{"compound": "diffusion of the Al vacancy along the Σ5 (310)[001] symmetric tilt grain boundary in CsCl-type RuAl", "method": "DFT (r2SCAN)", "remark": "not checked against measurements; not relaxed in its magnetic state", "segregation energy from the same defect in bulk RuAl (negative if bound) [eV]": -1.14}